Calculated properties

orthorhombic copper(II) telluride, free-standing 2D crystal, N = 2 layers by DFT-LDA => workfunction 4.80 eV
cubic Ti6AgAu [Fm-3m], neutral Ti monovacancy, 32-atom simulation cell by r2SCAN meta-GGA => N(E) within ~0.4 eV of E_F 1.089 states/eV per atom, spin polarisation near the Fermi level 20.61 %, max. atomic spin moment m_s 1.172 μB
tetragonal Fe4Mn2CoPt [P4/mmm] by GGA-PBE => cell volume per atom 12.3 Å^3/atom
orthorhombic indium(III) antimonide (InSb) [Imm2], (100) slab, 11.2 Å thick by GGA-PBEsol => avg. NN distance r_NN 3.031 Å, distance between the top and bottom atomic planes of the slab 8.549 Å, minimum nearest-neighbour distance 3.030 Å
zircon-type BTaO4(110) surface, 6.6 Å thick by GGA-PBEsol => calculated band gap 3.33 eV
orthorhombic MoReS2Te2 [Imm2], As replacing Te (next to 2 Mo and 1 Re), doped with 12.5% arsenic by GGA-PBEsol => N(E) within ~0.4 eV of E_F 0.351 states/eV per atom
cubic KNaTaNbO6 [F-43m], Mo replacing Nb, 1-in-4 replacement by GGA-PBE (remark: doubtful) => total spin magnetic moment of the cell 0.052 μB, max. atomic spin moment m_s 0.034 μB
monoclinic Sn4SiGe3 [Pm] by GGA-PBE => N(E) within ~0.4 eV of E_F 0.042 states/eV per atom
SnGeSb4Se8, sheet by r2SCAN meta-GGA (remark: doubtful: it includes the strain energy of another functional's geometry) => heat of formation -0.26 eV per atom
HfZrS2Se2 [P3m1], In substituting for Hf, under +2.4% of biaxial strain in the (0001) plane, 25% In by optB88-vdW (remark: doubtful) => total spin magnetic moment of the cell 0.199 μB, max. atomic spin moment m_s 0.030 μB
orthorhombic In4GaSb4As [Imm2] by SCAN (remark: doubtful: it includes the strain energy of another functional's geometry) => heat of formation -0.18 eV per atom
monoclinic HfTiS2Se2 [Pm], free-standing 2D crystal, N = 2 layers by PBE+D3(BJ) (remark: doubtful) => N(E) within ~0.2 eV of E_F 0.120 states/eV per atom
orthorhombic WIrO4(100) surface [Cmmm], 13.1 Å thick by GGA-PBEsol => E_surf 1.80 J/m2
InGaSe2 [R3m], sheet, 3 layers by HSE06@PBE (remark: doubtful) => ionization potential 5.94 eV
trigonal WMoSeTe3 [P3m1], P replacing Se, 1-in-4 replacement by rev-vdW-DF2 => a-axis lattice constant 3.481 Å, c-axis lattice parameter 13.64 Å, average bond length at the dopant site (3 nearest neighbors) 2.429 Å, atomic volume change ΔΩ/Ω_0 -0.992 %
trigonal HfTiS4 [P3m1], In replacing Ti, 1-in-4 replacement by DFT-LDA (remark: doubtful: it includes the strain energy of another functional's geometry) => substitution energy E_sub 3.56 eV
monoclinic cesium strontium chloride (CsSrCl3) [Cm] by PBEsol+SOC (remark: doubtful: it includes the strain energy of another functional's geometry) => heat of formation -2.33 eV per atom